First-principles data

Compound & Space group & Functional & Atomic volume [Å³ per atom] \\
\hline
MgPd$_{4}$Sn$_{2}$ & R$\bar{3}$m & PET-OMAD-S (machine-learned potential) & 17.6 \\